DFT results

Q: What does r²SCAN+rVV10 give for MgGeTeO₆ (P4₂nm, tetragonal)?
A: The formation energy from the elements is -1.86 eV per atom.

Task: estimate the r²SCAN result for AgCdInS₃ (Pna2₁, orthorhombic).
Answer: formation energy from the elements -0.65 eV per atom

Task: estimate the r²SCAN result for ScTiP (P4/nmm, tetragonal).
Answer: formation energy from the elements -1.24 eV per atom

Q: What does r²SCAN give for Hf₃Tl (I4/mmm, tetragonal)?
A: The formation energy from the elements is -0.03 eV per atom.

Task: estimate the r²SCAN+D4 result for Nb₄Rh₂Te₁₃ (C2/m, monoclinic).
Answer: formation energy from the elements -0.47 eV per atom

Task: estimate the r²SCAN+rVV10 result for SrBi2Te4 (R-3m).
Answer: formation energy from the elements -0.74 eV per atom

Task: estimate the r²SCAN+rVV10 result for Sc₂SBr₂ (R3̄m, rhombohedral).
Answer: formation energy from the elements -2.00 eV per atom

Task: estimate the PBEsol result for Ag₆InSb (Pmm2, orthorhombic).
Answer: formation energy from the elements -0.03 eV per atom

Q: What does r²SCAN give for Zr₂NbC₂ (C2/m, monoclinic)?
A: The formation energy from the elements is -0.75 eV per atom.

Task: estimate the r²SCANh result for TlAg₇B₂₄O₄₀ (P1, triclinic).
Answer: formation energy from the elements -2.22 eV per atom

Q: What does r²SCAN give for BiScSe (Pnma, orthorhombic)?
A: The formation energy from the elements is -1.13 eV per atom.

Q: What does r²SCAN give for Er₅Pt₃ (P6₃/mcm, hexagonal)?
A: The formation energy from the elements is -1.14 eV per atom.

Q: What does r²SCAN give for A-type Dy₂O₃?
A: The formation energy from the elements is -3.86 eV per atom.
In the lab, Dy2O3 (α cubic, Ia-3) shows a formation enthalpy of -1866 kJ/mol.

Q: What does r²SCAN give for Ru₅Rh₇ (Cmmm, orthorhombic)?
A: The formation energy from the elements is 0.03 eV per atom.

Q: What does HSE06 give for CuGa₂AsTe₂ (I4̄m2, tetragonal)?
A: The formation energy from the elements is -0.42 eV per atom.

Task: estimate the r²SCAN result for CaB2 (P6/mmm).
Answer: formation energy from the elements -0.21 eV per atom